Simulation summary

HgAsS3 (P-1) was studied in r²SCAN+rVV10, where its atomic volume equals 24 Å3/atom. Within r2SCAN, Cd1 Cr1 Se2 (I2_12_12_1) is found to have an atomic volume of 25 Å3/atom.